Formula, Space group, Method, Result
CmBr3, Cmcm, r²SCAN+rVV10 shifted to the HSE06 gap, onset of direct absorption at 1 per μm 4.21 eV; computed onset above band gap 0.31 eV; onset of direct absorption at 10 per μm 4.63 eV; direct absorption at 589 nm 0.00 per μm; efficiency of an ideal solar cell 0.5 μm thick by direct absorption 0.0 %
AgAlO2, P63/mmc, r²SCAN shifted to the HSE06 gap, refractive index at 589 nm (across c) 2.30; refractive index at 589 nm (along c) 2.20
Au₅AlSn₂, C2/m, r2SCAN, permittivity at 633 nm (ε1) -23; permittivity at 633 nm (ε2) 19
MnNi₂Zn, Fm-3m, r2SCAN, absorption of a small sphere in water (400 to 700 nm) 20 μm²/μm³; absorption of a small sphere in water (700 to 1350 nm) 6.7 μm²/μm³
Fe₅Rh₄Pt, P4/mmm, r2SCAN, "sizes of spin moments (with spin-orbit coupling, Fe) 3.41 μB; sizes of spin moments (with spin-orbit coupling, Rh) 1.08 μB"
RbNaZn2F6, P4/mmm, r2SCAN, r2SCAN gap without the coupling 4.40 eV
CaAg₂Ge, Cm, r2SCAN, nearest neighbours (Ag–Ge) 2.60 Å; nearest neighbours (Ge–Ge) 2.65 Å; nearest neighbours (Ag–Ag) 2.75 Å; nearest neighbours (Ca–Ag) 2.97 Å; nearest neighbours (Ca–Ge) 3.07 Å
CsBe₂UCl₈, R-3, r²SCAN+U, distance to the next valence band of its spin 0.00 eV; distance to the valence top of the other spin 1.96 eV
La₃Ni₄Ge₄, Immm, r2SCAN, mean Bader charge (La) 1.53 e; mean Bader charge (Ni) -0.46 e; mean Bader charge (Ge) -0.69 e
NiAs-type BaO, P63/mmc, r2SCAN, hole mass (in the ab plane) 1.8 m_e; hole mass (along c) 0.74 m_e
MgCd₂UO₆, P2₁/c, r2SCAN, field gradient Vzz (Mg) 0.42 ×10²¹ V/m²; field gradient's asymmetry (Mg) 0.48; quadrupole coupling size (Mg) 2.04 MHz; highest NQR line (Mg) 0.588 MHz; field gradient Vzz (Cd) -7.45 ×10²¹ V/m²; field gradient's asymmetry (Cd) 0.26
K₃TaPoSe₃, R3m, r²SCAN+rVV10 shifted to the HSE06 gap, computed onset above band gap 0.00 eV; onset of direct absorption at 10 per μm 2.84 eV; direct absorption at 589 nm 0.00 per μm; efficiency of an ideal solar cell 0.5 μm thick by direct absorption 10.0 %
Y₂Sc₂Si₂C, I4/mmm, r2SCAN, mean Bader basin volume (Y) 17.0 Å³; mean Bader basin volume (Sc) 10.5 Å³; mean Bader basin volume (Si) 36.4 Å³; mean Bader basin volume (C) 16.1 Å³
Y3RhSi3, Pnma, r2SCAN, formation energy -0.99 eV per atom
Cs₃Ag₂PbF₉, P-3m1, r2SCAN, "electrons per atom (filled shells, Pb 6p) 0.7; band centre from the Fermi level (filled shells, Pb 6p) -5.29 eV; electrons per atom (filled shells, F 2p) 5.7; band centre from the Fermi level (filled shells, F 2p) -3.82 eV"
TlPuO(AsO4), C2/c, r²SCAN+U, mean Bader basin volume (Tl) 28.8 Å³; mean Bader basin volume (Pu) 16.6 Å³; mean Bader basin volume (As) 8.0 Å³; mean Bader basin volume (O) 16.2 Å³
La3Au2In4, C2/m, r2SCAN, "electrons per atom (filled shells, In 5s) 1.1; band centre from the Fermi level (filled shells, In 5s) -5.99 eV; electrons per atom (filled shells, In 5p) 2.2; band centre from the Fermi level (filled shells, In 5p) -2.43 eV"
Mg₂NiTa₂O₈, C2/c, r²SCAN+U, elastic constant (C11) 249 GPa; elastic constant (C12) 110 GPa; elastic constant (C13) 103 GPa; elastic constant (C22) 269 GPa; elastic constant (C23) 114 GPa; elastic constant (C33) 295 GPa
Sc₅Se₆, C2/m, r2SCAN, absorption of a small sphere in water (400 to 700 nm) 7.6 μm²/μm³; absorption of a small sphere in water (700 to 1350 nm) 26 μm²/μm³
Hg2SnSiAs4, I-4, r²SCAN+rVV10, bulk modulus 64 GPa
LaZrNi₂As₂, P-3m1, r2SCAN, resistivity times mean free path along worst axis 25.4 ×10⁻¹⁶ Ω m²
FrYS₄, P4/nbm, r²SCAN+rVV10, distance to the next valence band 0.76 eV
BaYbCdP₂, Cmc2₁, r²SCAN+rVV10, reflectance (450 nm) 38 %; reflectance (550 nm) 34 %; reflectance (633 nm) 31 %; reflectance (650 nm) 30 %
CaRuRhC₂, I-4m2, r2SCAN, field gradient Vzz (Ca) -2.39 ×10²¹ V/m²; field gradient's asymmetry (Ca) 0.00; quadrupole coupling size (Ca) 2.35 MHz; highest NQR line (Ca) 0.505 MHz; field gradient Vzz (Ru) 8.00 ×10²¹ V/m²; field gradient's asymmetry (Ru) 0.00
C₆H₁₂CuN₆O₁₀, P-1, r²SCAN+rVV10, nearest neighbours (N–H) 1.01 Å; nearest neighbours (C–H) 1.09 Å; nearest neighbours (O–N) 1.23 Å; nearest neighbours (C–O) 1.26 Å; nearest neighbours (Cu–O) 1.92 Å
AgSnSeS, P4mm, r²SCAN+rVV10, field gradient Vzz (Ag) 4.37 ×10²¹ V/m²; field gradient's asymmetry (Ag) 0.00; field gradient Vzz (Sn) -12.9 ×10²¹ V/m²; field gradient's asymmetry (Sn) 0.00; field gradient Vzz (Se) -22.1 ×10²¹ V/m²; field gradient's asymmetry (Se) 0.00
Rb₂PbTe₃O₁₂, R-3m, HSE06, computed least direct gap 2.36 eV; computed band gap with spin-orbit coupling 2.35 eV; computed least direct gap with spin-orbit coupling 2.37 eV
Nb₄Rh₅In, P4/mmm, r2SCAN, elastic constant (C11) 352 GPa; elastic constant (C12) 130 GPa; elastic constant (C13) 170 GPa; elastic constant (C33) 340 GPa; elastic constant (C44) 104 GPa; elastic constant (C66) 43.3 GPa
Cr₂S₃ (dichromium trisulfide), R-3c, r2SCAN, electron density of states mass 4.5 m_e; effective density of conduction states at 300 K 2.4e+20 per cm³; distance to the next conduction band of its spin 0.00 eV; distance to the conduction bottom of the other spin 0.33 eV; hole mass 0.95 m_e; hole density of states mass 0.55 m_e
BaCmCl5, C2/c, r²SCAN+rVV10, formation energy -2.81 eV per atom
Ba₄Pd₃Pt, Pmm2, r2SCAN, mean Bader charge (Ba) 1.17 e; mean Bader charge (Pd) -1.10 e; mean Bader charge (Pt) -1.37 e
Zr₂Cr₂Ge₂C, C2/m, r2SCAN, "electrons per atom (filled shells, Zr 4d) 3.0; band centre from the Fermi level (filled shells, Zr 4d) -2.84 eV; electrons per atom (filled shells, Cr 3d) 5.1; band centre from the Fermi level (filled shells, Cr 3d) -2.47 eV; electrons per atom (filled shells, Ge 4s) 1.3; band centre from the Fermi level (filled shells, Ge 4s) -9.71 eV"